Task: estimate the r2SCAN+U result for Y3Cu8MgO16 in P1.
Answer: ΔHf -1.8 eV per atom